Calculated properties

gaseous InCl2(NMe2), name: dichloro(dimethylamido)indium by binary-encounter-Bethe (BEB) theory on G0W0 levels//ωB97X-D3(BJ) (remark: this method missed its lab check) => maximum total electron ionization cross section σ<sub>max</sub> 19.1 Å²
gaseous SnH3(NEt2), name: (diethylamido)trihydridotin by binary-encounter-Bethe (BEB) theory on G0W0 levels//ωB97X-D3(BJ) (remark: this method missed its lab check) => maximum total electron ionization cross section σ<sub>max</sub> 19.7 Å²
gaseous SnCl(NH2)3, name: triamidochlorotin by binary-encounter-Bethe (BEB) theory on G0W0 levels//ωB97X-D3(BJ) (remark: this method missed its lab check) => maximum total electron ionization cross section σ<sub>max</sub> 15.5 Å²
gaseous ZrCl(OMe), name: chloro(methoxo)zirconium by binary-encounter-Bethe (BEB) theory on G0W0 levels//ωB97X-D3(BJ) (remark: not checked against measurements; a ground state's spin is unsure) => maximum total electron ionization cross section σ<sub>max</sub> 14.1 Å², electron energy at the ionization cross section maximum 69 eV
gaseous W(CO)5(NMe3), name: pentacarbonyl(trimethylamine)tungsten by binary-encounter-Bethe (BEB) theory on G0W0 levels//ωB97X-D3(BJ) (remark: not checked against measurements) => maximum total electron ionization cross section σ<sub>max</sub> 33.2 Å², electron energy at the ionization cross section maximum 80 eV
gaseous SiO(OH), name: hydroxooxosilicon by binary-encounter-Bethe (BEB) theory on G0W0 levels//ωB97X-D3(BJ) (remark: this method missed its lab check) => maximum total electron ionization cross section σ<sub>max</sub> 6.51 Å²
gaseous ZnHPh, name: hydrido(phenyl)zinc by binary-encounter-Bethe (BEB) theory on Hartree-Fock orbitals with an ωB97M-V threshold (remark: this method missed its lab check) => maximum total electron ionization cross section σ<sub>max</sub> 15.7 Å²
gaseous AlI2, name: aluminium diiodide by binary-encounter-Bethe (BEB) theory on Hartree-Fock orbitals with an ωB97M-V threshold (remark: this method missed its lab check) => maximum total electron ionization cross section σ<sub>max</sub> 13.9 Å²
gaseous CuHF, name: fluorohydridocopper by binary-encounter-Bethe (BEB) theory on G0W0 levels//ωB97X-D3(BJ) (remark: not checked against measurements) => maximum total electron ionization cross section σ<sub>max</sub> 5.03 Å², electron energy at the ionization cross section maximum 115 eV
gaseous NiCl2(thf), name: dichloro(tetrahydrofuran)nickel by binary-encounter-Bethe (BEB) theory on G0W0 levels//ωB97X-D3(BJ) (remark: not checked against measurements) => maximum total electron ionization cross section σ<sub>max</sub> 21.5 Å², electron energy at the ionization cross section maximum 82 eV
gaseous Mn(SiH3)(CO)4, name: tetracarbonyl(silyl)manganese by binary-encounter-Bethe (BEB) theory on G0W0 levels//ωB97X-D3(BJ) (remark: not checked against measurements) => maximum total electron ionization cross section σ<sub>max</sub> 20.2 Å², electron energy at the ionization cross section maximum 86 eV
gaseous Hf(NMe2)3(O2CH), name: tris(dimethylamido)(formato)hafnium by binary-encounter-Bethe (BEB) theory on Hartree-Fock orbitals with an ωB97M-V threshold (remark: not checked against measurements) => maximum total electron ionization cross section σ<sub>max</sub> 31.3 Å², electron energy at the ionization cross section maximum 80 eV
gaseous BMe(OMe), name: methoxo(methyl)boron by binary-encounter-Bethe (BEB) theory on G0W0 levels//ωB97X-D3(BJ) (remark: this method missed its lab check) => maximum total electron ionization cross section σ<sub>max</sub> 9.92 Å²
gaseous SnH2(NH3), name: amminedihydridotin by binary-encounter-Bethe (BEB) theory on G0W0 levels//ωB97X-D3(BJ) (remark: this method missed its lab check) => maximum total electron ionization cross section σ<sub>max</sub> 9.52 Å²
gaseous HfH(iPr)3, name: hydridotriisopropylhafnium by binary-encounter-Bethe (BEB) theory on G0W0 levels//ωB97X-D3(BJ) (remark: not checked against measurements) => maximum total electron ionization cross section σ<sub>max</sub> 33.7 Å², electron energy at the ionization cross section maximum 69 eV
gaseous GeO, name: germanium monoxide by binary-encounter-Bethe (BEB) theory on G0W0 levels//ωB97X-D3(BJ) (remark: this method missed its lab check) => maximum total electron ionization cross section σ<sub>max</sub> 5.08 Å²
gaseous Mg(NHMe)(NEtMe), name: (ethylmethylamido)(methylamido)magnesium by binary-encounter-Bethe (BEB) theory on Hartree-Fock orbitals with an ωB97M-V threshold (remark: this method missed its lab check) => maximum total electron ionization cross section σ<sub>max</sub> 18.8 Å²
gaseous MgMe(OH), name: hydroxo(methyl)magnesium by binary-encounter-Bethe (BEB) theory on G0W0 levels//ωB97X-D3(BJ) (remark: this method missed its lab check) => maximum total electron ionization cross section σ<sub>max</sub> 8.43 Å²
gaseous Si(CH2tBu)(OMe)3, name: trimethoxy(neopentyl)silane by binary-encounter-Bethe (BEB) theory on G0W0 levels//ωB97X-D3(BJ) (remark: this method missed its lab check) => maximum total electron ionization cross section σ<sub>max</sub> 31.9 Å²
gaseous GeMeBr2, name: dibromo(methyl)germanium by binary-encounter-Bethe (BEB) theory on Hartree-Fock orbitals with an ωB97M-V threshold (remark: this method missed its lab check) => maximum total electron ionization cross section σ<sub>max</sub> 14.0 Å²
gaseous SeMe(OtBu), name: (tert-butoxo)(methyl)selenium by binary-encounter-Bethe (BEB) theory on G0W0 levels//ωB97X-D3(BJ) (remark: this method missed its lab check) => maximum total electron ionization cross section σ<sub>max</sub> 21.1 Å²
gaseous HOF, name: hypofluorous acid by binary-encounter-Bethe (BEB) theory on G0W0 levels//ωB97X-D3(BJ) (remark: this method missed its lab check) => maximum total electron ionization cross section σ<sub>max</sub> 3.31 Å²
gaseous Al(nPr)Cl2, name: dichloro(propyl)aluminium by binary-encounter-Bethe (BEB) theory on Hartree-Fock orbitals with an ωB97M-V threshold (remark: this method missed its lab check) => maximum total electron ionization cross section σ<sub>max</sub> 16.5 Å²
gaseous SiCl3(OMe), name: trichloro(methoxy)silane by binary-encounter-Bethe (BEB) theory on Hartree-Fock orbitals with an ωB97M-V threshold (remark: this method missed its lab check) => maximum total electron ionization cross section σ<sub>max</sub> 15.0 Å²
gaseous IF, name: iodine monofluoride by binary-encounter-Bethe (BEB) theory on G0W0 levels//ωB97X-D3(BJ) (remark: this method missed its lab check) => maximum total electron ionization cross section σ<sub>max</sub> 5.93 Å²
gaseous Hf(OMe), name: methoxohafnium by binary-encounter-Bethe (BEB) theory on G0W0 levels//ωB97X-D3(BJ) (remark: not checked against measurements) => maximum total electron ionization cross section σ<sub>max</sub> 11.8 Å², electron energy at the ionization cross section maximum 58 eV
gaseous SeF6, name: selenium hexafluoride by binary-encounter-Bethe (BEB) theory on G0W0 levels//ωB97X-D3(BJ) (remark: this method missed its lab check) => maximum total electron ionization cross section σ<sub>max</sub> 9.53 Å²
gaseous TeMe(SMe), name: (methanethiolato)(methyl)tellurium by binary-encounter-Bethe (BEB) theory on G0W0 levels//ωB97X-D3(BJ) (remark: this method missed its lab check) => maximum total electron ionization cross section σ<sub>max</sub> 16.4 Å²
gaseous NbF2, name: niobium difluoride by binary-encounter-Bethe (BEB) theory on G0W0 levels//ωB97X-D3(BJ) (remark: not checked against measurements) => maximum total electron ionization cross section σ<sub>max</sub> 7.56 Å², electron energy at the ionization cross section maximum 88 eV
gaseous HfPh(OMe)3, name: trimethoxo(phenyl)hafnium by binary-encounter-Bethe (BEB) theory on G0W0 levels//ωB97X-D3(BJ) (remark: not checked against measurements) => maximum total electron ionization cross section σ<sub>max</sub> 34.1 Å², electron energy at the ionization cross section maximum 75 eV
gaseous Mo(O2CH), name: (formato)molybdenum by binary-encounter-Bethe (BEB) theory on G0W0 levels//ωB97X-D3(BJ) (remark: not checked against measurements) => maximum total electron ionization cross section σ<sub>max</sub> 11.8 Å², electron energy at the ionization cross section maximum 78 eV
gaseous AlMe2(NSi2H6), name: (disilylamido)dimethylaluminium by binary-encounter-Bethe (BEB) theory on G0W0 levels//ωB97X-D3(BJ) (remark: this method missed its lab check) => maximum total electron ionization cross section σ<sub>max</sub> 20.4 Å²